Simulation summary

When the band of the O-H stretch of weakly hydrogen-bonded OH bonded to Si (the higher in wavenumber of 2 such; 2 modes per cell) at the reacting site before the step O-H* + HfCp(NMe2)3 → O-Hf(NMe2)3* + CpH on α-cristobalite SiO2(101) with 4.9 single silanols per nm² (1.6 nm² cell) is calculated with rev-vdW-DF2, the average interatomic distance in the bonds that stretch is 0.976 angstrom. We ran r2SCAN on r2SCAN+rVV10 geometries on a C atom (in C10H24N3W; bonded to N and 3 C; C-N 1.44 Å, C-C 1.53 to 1.54 Å) of the adsorbed product of the step O-H* + W(NtBu)2(NMe2)2 → O-W(NtBu)2(NMe2)* + HNMe2 on monoclinic HfO₂(1̄11) hydroxylated to 2.3 bridged and 2.3 terminal OH groups/nm² (adsorbed at a surface density of 0.76 × 10¹⁴ per cm²) (remark: the product may have lower forms) and found that its ground-state q_Bader(C) is 0.47 e, its Bader charge on core-ionised C, counting the hole's positive charge is -0.66 e and its core-hole-induced increase in the adsorbate's Bader electron count (overestimates CT) is 0.20.